- intermetallic V<sub>5</sub>Ga<sub>4</sub> (P6<sub>3</sub>/mcm, No. 193): r2SCAN log moment slope with log volume 4.63, hydrostatic bulk modulus 101 GPa
- C<sub>2</sub>H<sub>3</sub>KS<sub>3</sub> (P2<sub>1</sub>/c, No. 14): r2SCAN+rVV10 nearest neighbours (C–H) 1.09 Å, nearest neighbours (C–S) 1.68 Å, nearest neighbours (K–S) 3.23 Å
- Tl(SO<sub>4</sub>)(OH) (P1, No. 1): r2SCAN calculated band gap 2.0 eV
- Cs<sub>2</sub>Rb<sub>2</sub>TeSe (P4mm, No. 99): r2SCAN+rVV10 mean Bader basin volume (Cs) 42.1 Å³, mean Bader basin volume (Rb) 32.6 Å³, mean Bader basin volume (Te) 66.1 Å³, mean Bader basin volume (Se) 54.0 Å³